First-principles data

HfO2 in the antipolar Pbca structure with a cation-site Si doping level of 6.25%, clamped to the polar phase's (111) plane at +2% biaxial strain, in its own lowest orientation, one quasi-random Hf30Si2O64 cell by HSE06 on r2SCAN+rVV10 geometries (remark: not checked against measurements) -> theoretical energy gap (counting any defect levels) 5.53 eV
rutile TiO2 with 2 Lu for Ti and 1 O vacancy in 16 formula units, lowest arrangement found, stress-free, space group P1 by HSE06 on r2SCAN+rVV10 geometries (remark: not checked against measurements; the rutile cell can't hold a distortion that may lower it; 4f levels left out) -> theoretical energy gap 3.69 eV